moncheite (platinum ditelluride) / Ziman's formula (on r²SCAN's electron-phonon coupling, with PBEsol's spin-orbit correction) / rise of the phonon-limited resistivity with temperature at 300 K in r2SCAN, with any correction for spin-orbit coupling 0.349 % per K
MgP4 [P21/c] / an optimally tuned hybrid (PBE-based) / theoretical excess of the least direct gap over the band gap, by the optimally tuned hybrid 0.14 eV / tuned share of exact exchange at short range 20.9 % / spread of the Wannier function that it's tuned on 1.89 Å²
Y6Bi5Te7 [C222], (001) surface / r²SCAN+rVV10 / surface energy 0.59 J/m²
NaInSeS [R3m, #160] / r²SCAN+rVV10 / volume 22.1 Å³ per atom